A15 triniobium aluminide (3 GPa) was studied in HSE06, where its average volume per atom equals 16.9 Å3/atom.